First-principles data

Crystal; Space group; Case; Functional; Calculated band gap [eV]
CuNdSi; P6_3/mmc, #194; -; HSE; 0.00
CdH2F4; Fddd; -; r²SCAN; 5.61
Nb2B3; Cmcm; -; r²SCAN; 0.00
barium diazide; P2_1/m, #11; (010) surface plane, 4.3 Å film; LDA; 3.58